{"compound": "Ti₃SO₅", "space_group": "P31m, No. 157", "method": "HSE06+D3(BJ)", "remark": "doubtful", "directionally averaged hole effective mass (harmonic mean) [m0]": 2.643}
{"compound": "Ag3TaSe4", "space_group": "P-43m", "method": "AM05", "directionally averaged hole effective mass (harmonic mean) [m0]": 0.625}